Computed values

Within r2SCAN with HSE06 band edges, nitrogen substituting for oxygen ($\mathrm{N_{O}}$) in α-quartz silicon dioxide (P3$_2$21, no. 154) (remark: this method missed its lab check on levels) is found to have a zero phonon line (electron capture at charge 0) of 3.99 eV, a relaxation energy (electron capture at charge 0) of 1.24 eV, a mean phonon energy (electron capture at charge 0) of 102 meV, a lower bound on the Huang Rhys factor (electron capture at charge 0) of 12.2, a classical barrier to nonradiative capture (electron capture at charge 0) of 1.52 eV and an emission width at 300 K (electron capture at charge 0) of 0.85 eV.
Within rev-vdW-DF2, diffusion of subsurface O toward the Al-terminated Al$_3$Ti(110) surface (the most weakly bound atom of an adsorbed layer of 10.0 O atoms/nm² (7 per cell), with the others left on the surface, from its most stable site up to 2.15 Å deep to that on the surface) (remark: not checked against measurements; the layer reconstructs the surface, and other reconstructions may be lower; metastable, as a structure with another adatom moved lies lower) is found to have an overall barrier (without zero-point energy) of 0.61 eV.
A pair made of a nitrogen vacancy and magnesium substituting for silicon ($\mathrm{V_{N}}$–$\mathrm{Mg_{Si}}$) in beta-trisilicon tetranitride (charge -2, spin 1/2, on the N site with 3 Si at a mean 1.73 Å, about Cs symmetry, nucleus: N with 3 Si at 1.72 to 1.77 Å, 3.59 Å from the atom with the most spin, mean of 2 alike) was studied in DFT-HSE06, where its net p spin on the atom (in its PAW sphere) equals 0.008 electrons.
Within DFT-r2SCAN, an O atom (neighbours Zn at 2.06 Å (which has 5 O), In at 2.15 Å (5 O), In at 2.24 Å (6 O), In at 2.40 Å (5 O); 3.84 Å from the defect) at an O vacancy (charge 0; the missing O was bonded to 4 In; nearest metals In at 1.8 Å, In at 2.0 Å, In at 2.8 Å, In at 2.8 Å and In at 3.7 Å) in amorphous In-Zn oxide (In:Zn = 5:1) (remark: such values missed their lab check; a learned potential made the glass; the structure isn't a minimum in HSE06; it may ionize in a larger cell; includes a lasting rearrangement of the glass) is found to have a quadrupole coupling C_Q of ¹⁷O of -0.65 MHz and a field-gradient asymmetry η of 0.89.
Within CCSD(T) with measured sublimation enthalpies, the reaction IrH(CO)4(g) → Ir(s) + 4 CO(g) + 1/2 H2(g) is found to have a reaction enthalpy at 298 K of 1.64 eV.
Within DFT-r2SCAN, low-density amorphous InGaZnO$_4$ (mass density 5.24 g/cm³) containing an H_i defect (mean over sites) (remark: a learned potential made the glass; not checked against measurements; some of its traps are shallow in r2SCAN, and may ionise in a larger cell) is found to have an energy as a hydroxyl beside two trapped electrons less that as a hydride (charge -1) of -0.59 eV.
Within r2SCAN+rVV10, Gd,Ge-codoped polar orthorhombic (Pca2_1) ZrO$_2$ with Gd on 12.5% and Ge on 6.25% of the cation sites and compensating vacancies on 3.12% of the O sites (stress-free, one quasi-random Zr26Gd4Ge2O62 cell) (remark: the polar phase is strongly distorted) is found to have an effective coordination number of Gd of 6.9, a mean bond length of Gd of 2.322 Å, an effective coordination number of Zr of 6.4, a mean bond length of Zr of 2.137 Å, an effective coordination number of Ge of 4.4 and a mean bond length of Ge of 1.825 Å.
An ordered alloy with As on 1 of 32 Si sites in Si (Fd-3m) (neutral Si31As cell of symmetry I-43m, in tension along [111], other stresses relaxed) was studied in DFT-r2SCAN (remark: run without spin, though a magnetic state lies lower at the highest stress), where its volume change (at 1% tensile strain) equals 0.5 %, its volume change (at 2.5% tensile strain) equals 1.4 %, its volume change (at 5% tensile strain) equals 3.1 %, its volume change (at 7.5% tensile strain) equals 4.9 %, its volume change (at 10% tensile strain) equals 6.9 % and its volume change (at 12.5% tensile strain) equals 9.0 %.
The etch step *AlCl + *Cl → AlCl2(g) (the Al is an adatom, and takes Cl from the terrace) on Al(111) with 3.6 Cl per nm² on its terrace (1.10 nm² cell) was studied in r2SCAN+rVV10 (remark: not checked against measurements; another form of the site takes a further ligand with no barrier; other bonds change too; the saddle may be that of another motion), where its activation barrier (from the start of the path) equals 0.42 eV and its reverse barrier (from the adsorbed products) equals 0.53 eV.
a free-standing ZrO$_2$ slab (parent phase: antipolar orthorhombic Pbca, orientation: (010), cation layers: 6) (indexed on a 10.1 × 5.3 × 5.1 Å cell, at -1.5% biaxial strain, bare) was studied in r2SCAN+rVV10 (remark: not checked against measurements), where its mean bond length in cation layer 1 (counted from the surface, mean of both faces) equals 2.067 Å, its mean bond length in cation layer 2 (counted from the surface, mean of both faces) equals 2.133 Å and its mean bond length in cation layer 3 (counted from the surface, mean of both faces) equals 2.140 Å.
substitutional Be on the Sn site in freestanding 1T-SnS$_2$ monolayer was studied in DFT-HSE06 (remark: such sites, shapes and spins missed their lab check), where its net spin moment (charge +2) equals 0.0 μB, its distance from the Be atom to its nearest neighbour, S (charge +2) equals 2.08 Å, its Bader charge of the Be atom (charge +2) equals 1.65 e, its net spin moment (charge +1) equals 1 μB, its distance from the Be atom to its nearest neighbour, S (charge +1) equals 2.06 Å and its Bader charge of the Be atom (charge +1) equals 1.65 e.
a pair of neutral Ne and Tl atoms in vacuum (lowest electronic state found, relative to the separate atoms) was studied in scalar-relativistic PBE0 (remark: not checked against measurements), where its interaction energy (0.25 Å apart) equals 7792.0 eV, its interaction energy (0.3 Å apart) equals 5008.7 eV, its interaction energy (0.35 Å apart) equals 3380.9 eV, its interaction energy (0.4 Å apart) equals 2372.8 eV, its interaction energy (0.45 Å apart) equals 1707.8 eV and its interaction energy (0.5 Å apart) equals 1249.3 eV.